compound & case & functional & remark & core-level In 3d binding-energy shift (relative to its element's mean in the defect-free film) [eV] \\
\hline
a-InGaZnO$_{4}$ obtained at a quenching rate of 270 K ps⁻¹ & In atom (with a share of the trapped electrons; neighbours O at 2.10, 2.24, 2.26 and 2.38 Å; nearest metal In at 2.95 Å; 2.73 Å from the defect) at an O vacancy holding one H (charge -1; as H on metal; the missing O was bonded to 2 In and 1 Ga; nearest metals Ga at 1.6 Å, In at 2.1 Å, In at 2.7 Å, Ga at 3.5 Å and Ga at 3.6 Å) & LAK ΔSCF on r2SCAN geometries & not checked against measurements; a learned potential made the glass; it may ionize in a larger cell; metals trap two of the electrons, and in HSE06 such forms are almost never as stable as charge +1; without the cell's charged background, about 0.2 eV higher per unit of positive charge & -0.47 \\